Calculated properties

crystal & symmetry & case & theory & remark & result & measured \\
\hline
monoclinic HfTa$_5$C$_6$ & C2/m, monoclinic & Nd in dilute solid solution & r2SCAN & - & solution energy of Nd on the Hf site 1.30 eV; solution energy of Nd on the Hf site at saturation 1.95 eV; ΔV per Nd-for-Hf substitution 9.2 Å³ & - \\
monoclinic CaLa$_8$Ir$_4$ & C2/m, monoclinic & - & r2SCAN & - & rigidity modulus 14 GPa; E-modulus 36 GPa & - \\
scheelite-type yttrium vanadate & I4$_1$/a, tetragonal & - & r2SCAN & - & ε$_{STH}$ − ε$_{VBM}$ 1.10 eV; E$_{ST}$(h⁺) 0.305 eV & - \\
cubic Ta$_2$MnOs & Fm$\bar{3}$m, cubic & - & r2SCAN & - & net magnetization 0.00 Bohr magnetons per atom & - \\
rhombohedral Zr$_2$Ir$_3$In$_2$ & R$\bar{3}$m, rhombohedral & neutral In monovacancy ($\mathrm{V_{In}}$), In-rich & r2SCAN & - & formation energy E$_f$ 1.88 eV & - \\
eta-Hf$_3$N$_2$ & - & (01$\bar{1}$5) face & r2SCAN & on (01−15), next to Hf & dissociation barrier of adsorbed N$_2$ (r2SCAN) 0.44 eV; adsorption energy ΔE$_{ads}$ of N$_2$ dissociated into neighboring fragments, calculated with r2SCAN -6.59 eV & - \\
hexagonal Lu$_3$Hg$_5$Tl & P6$_3$/mcm, hexagonal & (10$\bar{1}$0) face & RPBE & relaxed again to a volume 8% larger than its try's & E$_{ad}$ of H using RPBE -0.45 eV & - \\
Ba2GeP2 & P21/c & - & G0W0 with spin-orbit coupling & - & calculated band-gap energy 1.09 eV & - \\
orthorhombic HfZr$_2$Bi$_3$ & Cmcm, orthorhombic & - & r2SCAN & - & rigidity modulus 54 GPa; E-modulus 135 GPa & - \\
NiP4O11 & P-1 & - & r2SCAN+U & - & rigidity modulus 39 GPa; E-modulus 88 GPa & - \\
Ca2Pd3Au4 & Fmmm & (101) surface & r2SCAN & - & workfunction 3.98 eV & - \\
orthorhombic AlTi$_2$O$_5$ & Cmcm, orthorhombic & (100) face & r2SCAN & - & surface energy per unit area 1.08 J/m2 & - \\
cubic HfNb$_3$C$_4$ & Pm$\bar{3}$m, cubic & F in dilute solid solution & LDA & - & solution energy of F on the C site -3.18 eV; solution energy of F on the C site at saturation 1.32 eV; ΔV per F-for-C substitution 5.2 Å³ & - \\
tetragonal In$_2$GeSe & I$\bar{4}$2d, tetragonal & - & r2SCAN+rVV10 & - & rigidity modulus 22 GPa; E-modulus 57 GPa & - \\
L12 MgPt$_3$ & - & (221) face & PBEsol & - & surface energy per unit area 1.95 J/m2 & - \\
tetragonal NbBe$_{16}$Sn$_7$Ge$_8$As$_{32}$ & P$\bar{4}$, tetragonal & - & r2SCAN & - & incompressibility 72 GPa & - \\
hexagonal ZnTe (zinc telluride) & P6$_4$22, hexagonal & Li interstitial defect ($\mathrm{Li_{i}}$) & the study of a defect (r2SCAN+rVV10, against HSE06's band edges) & - & defect formation energy at mid-gap under the most favorable growth conditions 0.89 eV; ΔE$_f$ of the interstitial (E$_F$ at mid-gap, μ of the pure element) -0.49 eV & - \\
rhombohedral MnFe$_3$Si$_4$ & R3, rhombohedral & - & r2SCAN & - & elongation of the Wulff shape 1; flatness of the Wulff polyhedron 1.01; weighted surface energy γ̄ (Wulff shape) 1.969 J/m2; ΔE$_f$ (5 nm particle) -0.113 eV/atom; ECS sphericity 0.96 & - \\
orthorhombic Zr$_3$N$_4$ (trizirconium tetranitride) & Pnma, orthorhombic & (201) face & r2SCAN+D4 & may be polar & surface energy per unit area 2.08 J/m2 & - \\
rhombohedral LiHf$_2$Al$_3$ & R$\bar{3}$m, rhombohedral & - & r2SCAN & - & incompressibility 108 GPa & - \\
cubic Ti$_6$ZnSb & Pm$\bar{3}$, cubic & (312) face & r2SCAN & - & surface energy per unit area 1.79 J/m2 & - \\
γ-lithium tetrathiophosphate & - & - & r2SCAN+rVV10 & - & net magnetization 0.00 Bohr magnetons per atom & - \\
cubic Mg$_{32}$Si$_{15}$B & Im$\bar{3}$m, cubic & - & r2SCANh & - & average volume per atom 20.8 Å³ per atom & - \\
AgCu7P8N16 & I-4 & (100) surface & r2SCAN & - & workfunction 5.26 eV & - \\
VBe8Sn7As16 & I-4 & - & r2SCAN & - & D$_{calc}$ 5.09 g/cm3; E$_{compound}$ − E$_{competing}$ phases 50 meV per atom; cohesive energy 3.47 eV/atom & - \\
cubic FeCo & Fd$\bar{3}$m, cubic & - & r2SCAN & - & largest atom-resolved magnetic moment 2.86 μ_B; saturation magnetization 2.40 T; absolute value of the spin polarization at E$_F$ 59 %; lowest energy among non-FM spin configurations, referenced to FM 269 meV per magnetic atom & FeCo (phase not stated): saturation magnetisation 2.45 T (nominal 50% Co binary alloy); FeCo (CuZn type, Pm-3m): ordered moment 3 μB (for Fe, ordered state) \\
tetragonal Ag$_{2}$Si$_{2}$Sm & I4/mmm, tetragonal & - & r2SCAN & - & D$_{calc}$ 7.47 g/cm3; E$_{compound}$ − E$_{competing}$ phases -25 meV per atom; N(E$_F$) 0.20 per eV per atom & - \\
hexagonal Gd$_2$Re$_3$Os & P6$_3$/mmc, hexagonal & - & r2SCAN & - & largest atom-resolved magnetic moment 7.10 μ_B; saturation magnetization 1.42 T; absolute value of the spin polarization at E$_F$ 9 %; lowest energy among non-FM spin configurations, referenced to FM 20 meV per magnetic atom & - \\
monoclinic SmAlGe$_2$O$_7$ & P2$_1$/c, monoclinic & - & HSE06 & - & average volume per atom 12.0 Å³ per atom & - \\
olivine Lu$_2$ZnS$_4$ & - & - & DD-r2SCANH with spin-orbit coupling & - & calculated band-gap energy 3.80 eV & band gap 3.7 eV (olivine type) \\
BaSrAs3 & Pnna & (101) surface & r2SCAN+rVV10 & - & surface energy per unit area 0.49 J/m2 & - \\
hexagonal Ta$_2$AlC & P6$_3$/mmc, hexagonal & - & LDA & - & average volume per atom 13.8 Å³ per atom & - \\